DFT results

Crystal	Functional	Remark	HSE06 conduction band minimum of the most stable surface referenced to the rutile TiO2 CBM [eV]
perovskite calcium zirconium sulfide(0 1 0)	band alignment (HSE06, as a correction to r2SCAN+rVV10)	from the mean of two faces 1.5 eV apart; about 0.9 eV less on a face of like energy	0.95